Computed values

Q: What does r2SCAN molecular dynamics give for one impact of a neutral 25 eV Xe atom on bare TiN(100) (incident along the normal, on a line that passes 1.08 Å from N at the top and 1.12 Å from Ti 0.2 Å below the top, slab at 0 K, depths below the host's highest atom, negative above it) (remark: one trajectory, not a mean)?
A: The projectile depth at 1.3 fs is -4.32 Å, the projectile depth at 11.6 fs is -3.70 Å, the projectile depth at 22.3 fs is -3.05 Å, the projectile depth at 33.1 fs is -2.40 Å, the projectile depth at 44.4 fs is -1.76 Å and the projectile depth at 55 fs is -1.26 Å.